Calculated properties

compound; case; functional; remark; net growth per cycle (GPC) of Ir at 100 °C [atoms/nm²]; net growth per cycle (GPC) of Ir at 200 °C [atoms/nm²]
thermal ALD of Ir on Ir(111) using Ir(hfac)(CO)₂ followed by SiH(CH₃)₃; doses: 10 Pa for 2 s then 100 Pa for 10 s, with 5 s purges, hfac: hexafluoroacetylacetonate; a mean-field microkinetic model on optB88-vdW//rev-vdW-DF2 (worse than guessing on published processes); "this model missed its lab check; the model has no sink for the precursor's carbon, so any that stays limits growth; no growth of Ir, with solid SiO2 favoured; that may be false, as this functional puts deposition too far uphill"; 0.00; 0.00